Hf₃Cu(110) in P4/mmm, No. 123 (6.6 Å thick film) was studied in HSE06, where its average DOS within approximately ±0.2 eV of the Fermi level equals 1.110 states/eV per atom.

Within SOGGA, RuPt₂Au(112̄0) in R3̄m, No. 166 (8.3 Å thick film) is found to have an average DOS within approximately ±0.2 eV of the Fermi level of 1.456 states/eV per atom.